Compound  Space group  Case  Theory  Remark  Perpendicular strain ε⊥ along the (0001) normal [%]
MoSSe  P-6m2, no. 187  biaxial ε∥ = -0.75%, (0001) plane  PBE+D3(BJ)  -  0.284
hexagonal-diamond Ge  -  biaxial ε∥ = +2.4%, (0001) plane  GGA-PBEsol  -  -0.721
PtCr2Se2Te4  P3m1, no. 156  biaxial ε∥ = +1.5%, (0001) plane  rev-vdW-DF2  -  -1.570
InGaO3 (indium gallium oxide)  R-3, no. 148  biaxial ε∥ = +1%, (0001) plane  r2SCAN meta-GGA  -  -0.854
Co-Ni-Cu compound Co3Ni4Cu3  P3m1, no. 156  biaxial ε∥ = -1%, (0001) plane  r2SCAN meta-GGA  -  0.582
InAlN2  R-3m  +1% biaxial strain in the (0001) plane  GGA-PBEsol  -  -0.397
w-BN  P63mc, no. 186  biaxial ε∥ = +3%, (0001) plane  GGA-PBEsol  -  -0.329
ordered HgS0.5Te0.5  P3m1, no. 156  biaxial ε∥ = +2%, (0001) plane  r2SCAN meta-GGA  -  -1.652
Li2NiMn3O8 (lithium nickel manganese oxide)  R-3m, no. 166  biaxial ε∥ = +1%, (0001) plane  GGA-PBE  not the ground state  -0.691
Zn2PBr  R3m, no. 160  biaxial ε∥ = +2%, (0001) plane  PBE+D3(BJ)  -  -1.062
Ge2SbGaTe5  P3m1, no. 156  biaxial ε∥ = -3%, (0001) plane  rev-vdW-DF2  -  3.171
Zn7S4Se3  R3m  +1.2% biaxial strain in the (0001) plane  GGA-PBEsol  -  -0.738
2H-ScCuO2  -  biaxial ε∥ = -1%, (0001) plane  GGA-PBEsol  doubtful  0.577
MnTiO3  R3c  -2.25% biaxial strain in the (0001) plane  GGA-PBEsol  -  2.257
ordered W0.4Mo0.6N  P-6m2, no. 187  biaxial ε∥ = +1.6%, (0001) plane  GGA-PBEsol  -  -1.037
Al4HfZrC5  R3m  +3% biaxial strain in the (0001) plane  r2SCAN meta-GGA  -  -1.137